First-principles data

amorphous indium-zinc oxide (5:1 In:Zn), In atom (bonded to 5 O; 3.60 Å from the defect) at an O vacancy (charge +2; the missing O was bonded to 4 In; nearest metals In at 1.8 Å, In at 2.4 Å, In at 2.9 Å, In at 3.0 Å and Zn at 3.2 Å) by LAK on r2SCAN geometries (remark: such values missed their lab check, which had only other elements; a learned potential made the glass) -> quadrupole coupling C_Q of ¹¹⁵In -112 MHz
amorphous indium-zinc oxide (2:1 In:Zn), In atom (bonded to 6 O at 2.13 to 2.27 Å), melt-quench model no. 6, without defects by r2SCAN with semicore states (remark: such values missed their lab check, which had only other elements; a learned potential made the glass) -> quadrupole coupling C_Q of ¹¹⁵In 144 MHz
amorphous phase of In-Ga-Zn-O with 3:1:1 cation stoichiometry, In atom (bonded to 5 O; 2.74 Å from the defect) at interstitial H (charge +1; as a hydroxyl; nearest metals In at 2.5 Å, Ga at 2.6 Å, Zn at 2.6 Å, In at 2.6 Å and In at 2.7 Å) by LAK on r2SCAN geometries (remark: such values missed their lab check, which had only other elements; a learned potential made the glass) -> quadrupole coupling C_Q of ¹¹⁵In 128 MHz
amorphous In-Ga oxide (In:Ga = 2:1), In atom (bonded to 5 O; to 6 O without the defect; 3.56 Å from the defect) at an O vacancy (charge +2; the missing O was bonded to 2 In and 1 Ga; nearest metals In at 2.0 Å, In at 2.1 Å, Ga at 2.4 Å, In at 2.9 Å and Ga at 3.4 Å) by LAK on r2SCAN geometries (remark: such values missed their lab check, which had only other elements; a learned potential made the glass; includes a lasting rearrangement of the glass) -> quadrupole coupling C_Q of ¹¹⁵In 275 MHz